Q: What does r2SCAN+rVV10 give for tricarbonyl(1,3-cyclohexadiene)ruthenium adsorbed on a full inhibitor layer of aniline (bound by aniline → C6H6N* + ½ H2; 5.4 per nm²) on clean Cu(111) (1.48 nm² periodic slab model)?
A: The d_min(Ru_molecule–H_inhibitor) is 3.11 angstrom, the height of the precursor's Ru relative to the undisturbed layer's topmost non-H atom is 3.9 angstrom and the adsorbate net charge from Bader analysis is -0.01 e.

Task: estimate the transition-state theory on r2SCAN+rVV10 result for the reaction O-[C3H9Si]* + MoO2Cl2 → O-MoOCl2(O[C3H9Si])* at a full inhibitor layer of (dimethylamino)trimethylsilane (bound by SiMe3(NMe2) + H* → SiC3H9* + C2H7N; 3.1 per nm²), less one molecule per cell, on hydroxylated monoclinic HfO2(-111), with 2.3 terminal OH and 2.3 bridging OH per nm² (1.31 nm² cell, gas at 10 Pa) (remark: not checked against measurements; a higher saddle may lie on the way; the reference layer relaxed to a lower form; with estimated vibrations).
Answer: kB T² d ln k/dT for the reaction from the adsorbed state at 400 °C 0.88 eV, log10 of the prefactor of the reaction from the adsorbed state in s⁻¹ at 400 °C 13.2, lg(k/s⁻¹) for the reaction starting from the adsorbed state, 400 °C 6.6, log10(k_−1/s⁻¹) for the reverse step at 400 °C 6.6 and log10 of the forward rate per site in s⁻¹ at 400 °C, ignoring the reverse reaction 4.2

Q: What does optB88-vdW//r2SCAN+rVV10 give for the reaction Ru(EtCp)2 → C14H17Ru* + H* (by C-H scission; Ru(EtCp)2 = bis(ethylcyclopentadienyl)ruthenium) at a full inhibitor layer of butylphosphonic acid (bound by BuPO3H2 + OH* → PC4H10O3* + H2O; 3.4 per nm²) on amorphous MoO3 with 4.1 OH per nm² (a model of molybdenum's native oxide) (1.46 nm² cell) (remark: not checked against measurements; one patch of a glass that a learned potential made)?
A: The reaction energy from the separated reactants to the adsorbed products is 0.05 eV.

Task: estimate the rev-vdW-DF2//r2SCAN+rVV10 result for the reaction Hf(MeCp)2Me2 → C14H19Hf* + H* (by C-H scission; Hf(MeCp)2Me2 = dimethylbis(methylcyclopentadienyl)hafnium) at a full inhibitor layer of acetic acid (bound by AcOH → C2H3O2* + ½ H2; 7.4 per nm²), less one molecule per cell, on clean W(110) (1.48 nm² periodic slab model) (remark: not checked against measurements; a product has no bond to the surface, and might desorb).
Answer: reaction energy from the separated reactants to the adsorbed products 0.87 eV

Task: estimate the transition-state theory on r2SCAN+rVV10 result for the reaction O-H* + Al(iBu)3 → O-Al(iBu)2* + isobutane (Al(iBu)3 = triisobutylaluminium) at a full inhibitor layer of (dimethylamino)trimethylsilane (bound by SiMe3(NMe2) + H* → SiC3H9* + C2H7N; 2.8 per nm²) on amorphous SiO2 with 4.1 OH per nm² (1.45 nm² cell, gas at 10 Pa) (remark: not checked against measurements; one patch of a glass that a learned potential made; the slab has a lower form; with estimated vibrations).
Answer: log10 of the rate coefficient for desorption of the gaseous product in s⁻¹ at 250 °C 12.3 and log10 of the reactive sticking probability at 250 °C -17.4

Q: What does optB88-vdW//r2SCAN+rVV10 give for the reaction Hf(OtBu)4 → Hf(OtBu)3* + OtBu* (Hf(OtBu)4 = tetrakis(tert-butoxo)hafnium) on Ru(0001) with a (2×2) overlayer of 0.25 ML O in hcp hollow sites (1.76 nm² periodic slab model) (remark: not checked against measurements)?
A: The energy of the adsorbed products relative to the separated reactants, with surface annealing is -2.69 eV.

Task: estimate the HSE06-D3(BJ)//r2SCAN+rVV10 result for bis(ethylcyclopentadienyl)ruthenium adsorbed on a full inhibitor layer of butanethiol (bound by BuSH + OH* → C4H9S* + H2O; 5.5 per nm²) on hydroxylated wurtzite ZnO(0001), with 5.6 bridging OH per nm² (1.44 nm² cell) (remark: not checked against measurements; the polar slab has an unscreened field).
Answer: ΔE_ads for the molecularly adsorbed state (negative = stable) -0.49 eV

Q: What does r2SCAN+rVV10 give for bis(ethylbenzene)molybdenum adsorbed on amorphous InGaZnO4 with 6.9 OH per nm² (1.16 nm² cell) (remark: not checked against measurements; an electron probably moves on adsorption; one patch of a glass that a learned potential made; the slab has a lower form)?
A: The ΔE_ads for the molecularly adsorbed state (negative = stable) is -1.35 eV.

Q: What does transition-state theory on optB88-vdW//r2SCAN+rVV10 give for the reaction O-H* + MoCl5 → O-MoCl4* + HCl at a full inhibitor layer of butanethiol (bound by BuSH + OH* → C4H9S* + H2O; 5.8 per nm²) on hydroxylated (0001) surface of hexagonal La2O3 with 10.0 OH groups per nm² (10 Pa gas pressure, 1.20 nm² cell) (remark: not checked against measurements; from a constrained structure, not a true saddle; the slab has a lower form; the surface has many forms, and lower ones may exist; with estimated vibrations)?
A: The lg(k/s⁻¹) for the reaction starting from the adsorbed state, 400 °C is -25.0.

Q: What does r2SCAN+rVV10 give for the reaction Ru(tmm)(CO)3 → Ru(tmm)(CO)2* + CO (Ru(tmm)(CO)3 = tricarbonyl(trimethylenemethane)ruthenium) at a full inhibitor layer of butylphosphonic acid (bound by BuPO3H2 → PC4H10O3* + H*; 2.8 per nm²), less one molecule per cell, on native oxide of Co metal (wurtzite CoO(0001) model, 5.7 bridging OH groups per nm²) (1.40 nm² periodic slab model) (remark: an unconfirmed saddle)?
A: The Bader atomic charge of the O atom taking part in the reaction, at the transition state is -1.25 e, the Bader atomic charge of the Ru atom taking part in the reaction, at the transition state is 0.88 e and the Bader atomic charge of the C atom taking part in the reaction, at the transition state is 1.11 e.

Task: estimate the transition-state theory on rev-vdW-DF2//r2SCAN+rVV10 result for the reaction [C4H7O]* + MoO2Cl2 → Cl* + [C4H7O]MoO2Cl* at a full inhibitor layer of butanal (bound by butanal → C4H7O* + ½ H2; 6.1 per nm²), less one molecule per cell, on clean Co(0001) (10 Pa gas pressure, 1.47 nm² cell) (remark: not checked against measurements; from a constrained structure, not a true saddle; the reference layer relaxed to a lower form; the top may be a constrained point on the way into the layer; with estimated vibrations).
Answer: lg(k/s⁻¹) for the reaction starting from the adsorbed state, 400 °C 10.6

Q: What does transition-state theory on rev-vdW-DF2//r2SCAN+rVV10 give for the reaction RuO4 → RuO3* + O* (opening one of the surface's Si-Si bonds, with one of its O inserted into a bond of the surface) on Si(100)-(2×1) with Cl-Si-Si-Cl surface dimers (one Cl per dimer atom) (10 Pa gas pressure, 1.18 nm² cell) (remark: this method missed its lab check on sticking probabilities; a higher saddle may lie on the way; a lower, reacted state exists; a structure isn't fully relaxed)?
A: The log10 of the reactive sticking probability at 250 °C is 0.0.

Task: estimate the r2SCAN+rVV10 result for H2 adsorbed on amorphous Al2O3 with 7.2 OH per nm², carrying the product of Mo(MeCp)(CO)2(NO) → Mo(MeCp)(CO)(NO)* + CO (1.11 nm² periodic slab model) (remark: one patch of a glass that a learned potential made; the slab has a lower form).
Answer: difference in cell dipole moment, after minus before adsorption (positive if its positive end points outward) 0.01 e Å and vibrational zero-point term in the adsorption energy 0.06 eV

Q: What does transition-state theory on optB88-vdW//r2SCAN+rVV10 give for the reaction Ge-H* + Si3H8 → Ge-SiH(SiH3)2* + H2 on H-terminated Si0.5Ge0.5(100)-(2×1) (one H per dimer atom) (10 Pa gas pressure, 1.22 nm² cell) (remark: r2SCAN+rVV10 missed its lab check on sticking probabilities; one random arrangement of the alloy)?
A: The kB T² d ln k/dT for the reaction from the adsorbed state at 250 °C is 1.68 eV, the lg(k/s⁻¹) for the reaction starting from the adsorbed state, 250 °C is -3.6, the log10(k_−1/s⁻¹) for the reverse step at 250 °C is -8.9 and the log10 of the reactive sticking probability at 250 °C is -15.8.

Task: estimate the r2SCAN+rVV10 result for bis(ethylcyclopentadienyl)ruthenium adsorbed on bare tetragonal W2N(001), of the β-Mo2N type (1.46 nm² cell) (remark: crowded by its periodic images; the adsorbed molecule has a nearly broken bond; the slab has a lower form).
Answer: difference in cell dipole moment, after minus before adsorption (positive if its positive end points outward) 0.43 e Å, change in work function upon adsorption -0.55 eV, vibrational zero-point term in the adsorption energy -0.27 eV and entropy of adsorption in the harmonic approximation at 250 °C and 1 bar -227 J/(mol K)

Task: estimate the transition-state theory on rev-vdW-DF2//r2SCAN+rVV10 result for MoCl5 adsorbed on a full inhibitor layer of ethanol (bound by EtOH + OH* → C2H5O* + H2O; 4.5 per nm²) on monoclinic ZrO2(-111), hydroxylated (4.5 bridging OH per nm²) (10 Pa gas pressure, 1.33 nm² cell) (remark: not checked against measurements; with estimated vibrations).
Answer: log10 θeq of the intact molecule at 400 °C, neglecting reactions -9.5

Task: estimate the r2SCAN+rVV10 result for the reaction RuCpEt(CO)2 → Ru(C5H5)(CO)2* + Et* (RuCpEt(CO)2 = dicarbonyl(cyclopentadienyl)(ethyl)ruthenium) on clean (100) surface of TiN (1.16 nm² periodic slab model) (remark: a structure isn't fully relaxed).
Answer: dTS(Ru–C) of the bond cleaved in the reaction 2.69 angstrom, lower bound on ν_imag of the transition state 460 cm⁻¹ and zero-point energy correction to the transition-state energy relative to the separated reactants -0.11 eV

Task: estimate the transition-state theory on r2SCAN+rVV10 result for MoO2Cl2 adsorbed on θ-TaN(0001) terminated by a full layer of NH at the next N sites (0.89 nm² periodic slab model) (remark: not checked against measurements; crowded by its periodic images; the adsorbed molecule is an ion).
Answer: Arrhenius activation energy of molecular desorption at 250 °C 0.88 eV, log10 of the pre-exponential for desorption of the adsorbed molecule without reaction, in s⁻¹, at 250 °C 16.0, base-10 logarithm of the rate constant for desorption of the intact molecule in s⁻¹ at 150 °C 5.5, base-10 logarithm of the rate constant for desorption of the intact molecule in s⁻¹ at 250 °C 7.5, base-10 logarithm of the rate constant for desorption of the intact molecule in s⁻¹ at 350 °C 8.9 and base-10 logarithm of the rate constant for desorption of the intact molecule in s⁻¹ at 450 °C 9.8

Q: What does r2SCAN+rVV10 give for the reaction Si-H* + HfCp(NMe2)3 → Si-NMe2* + HfH(C5H5)(NMe2)2 (HfCp(NMe2)3 = (cyclopentadienyl)tris(dimethylamido)hafnium) on 4H-SiC(0001):H (one Si–H bond per topmost Si) (0.98 nm² periodic slab model) (remark: on the hexagonally stacked one of this polytype's two terraces)?
A: The Bader atomic charge of the Si atom taking part in the reaction, at the transition state is 2.83 e, the Bader atomic charge of the H atom taking part in the reaction, at the transition state is -0.60 e, the Bader atomic charge of the Hf atom taking part in the reaction, at the transition state is 2.34 e and the Bader atomic charge of the N atom taking part in the reaction, at the transition state is -1.41 e.

Q: What does r2SCAN+rVV10 give for the reaction MoOCl3* + H2 → MoHOCl2* + HCl on AlN(0001) with 0.75 ML NH2 and 0.25 ML NH3 on the surface Al atoms, after the reaction N-H* + MoOCl4 → N-MoOCl3* + HCl (1.00 nm² periodic slab model) (remark: not checked against measurements; the polar slab has an unscreened field; the precursor's own reaction is doubtful)?
A: The reaction energy from the separated reactants to the adsorbed products is 0.44 eV, the ΔE_rxn (separated reactants → separated products) is 0.88 eV and the desorption energy of the gaseous by-product is 0.44 eV.

Q: What does rev-vdW-DF2//r2SCAN+rVV10 give for the reaction Si(NCO)4 → Si(NCO)3* + NCO* at a full inhibitor layer of aniline (bound by aniline → C6H6N* + ½ H2; 2.6 per nm²) on clean Mo(110) (1.54 nm² periodic slab model) (remark: not checked against measurements; an unconfirmed saddle)?
A: The TS energy relative to separated reactants is 1.13 eV, the surface reaction barrier starting from the adsorbed state is 1.78 eV and the change in transition-state energy on inhibition, inhibited minus uninhibited, most favourable site on each surface is 4.87 eV.

Q: What does transition-state theory on HSE06-D3(BJ)//r2SCAN+rVV10 give for the reaction Ru(acac)2(CO)* + H2 → RuH(acac)(CO)* + Hacac on amorphous TiO2 with 4.1 OH per nm², carrying the product of Ru(acac)2(CO)2 → Ru(acac)2(CO)* + CO (10 Pa gas pressure, 1.46 nm² cell) (remark: not checked against measurements; one patch of a glass that a learned potential made)?
A: The kB T² d ln k/dT for the reaction from the adsorbed state at 250 °C is 0.83 eV, the lg(k/s⁻¹) for the reaction starting from the adsorbed state, 250 °C is 2.0 and the log10 of the reactive sticking probability at 250 °C is -12.2.

Task: estimate the rev-vdW-DF2//r2SCAN+rVV10 result for the reaction Hf(MeCp)2Me2 → Hf(MeCp)2Me* + Me* (Hf(MeCp)2Me2 = dimethylbis(methylcyclopentadienyl)hafnium) on disordered RuO2/Ru(0001) with 3.8 OH nm⁻², a stand-in for ruthenium's native oxide (1.57 nm² periodic slab model) (remark: not checked against measurements; its electronic state is in doubt; one patch of a glass that a learned potential made).
Answer: reaction energy from the separated reactants to the adsorbed products -2.28 eV

Q: What does transition-state theory on HSE06-D3(BJ)//r2SCAN+rVV10 give for the reaction N-H* + Cu(dmap)2 → N-Cu(dmap)* + Hdmap (Cu(dmap)2 = bis(1-dimethylamino-2-propoxo)copper) on amorphous Si3N4 film surface with NH2 and NH site densities of 4.3 and 4.3 nm⁻², respectively (10 Pa gas pressure, 2.33 nm² cell) (remark: r2SCAN+rVV10 missed its lab check on sticking probabilities; its edge-sharing tetrahedra may be unusually reactive; one patch of a glass that a learned potential made; the slab has a lower form)?
A: The kB T² d ln k/dT for the reaction from the adsorbed state at 250 °C is 0.66 eV, the lg(k/s⁻¹) for the reaction starting from the adsorbed state, 250 °C is 5.4, the log10(k_−1/s⁻¹) for the reverse step at 250 °C is 10.8 and the log10 of the reactive sticking probability at 250 °C is -0.4.